According to PBEsol on r2SCAN+rVV10 geometries, an m-HfO2 (-111) slab in vacuum (P21/c, 6 cation layers) (bare, doped with 1 Nb for Hf and 1 N for O per 44 Å² cell, dopants in the outermost cation layer) (remark: not checked against measurements) has a solution energy (taking up monoclinic NbON and giving off monoclinic HfO2) of 0.079 eV per Nb and a change in vacuum-level offset upon doping (face nearer the dopants minus far face) of -0.19 eV.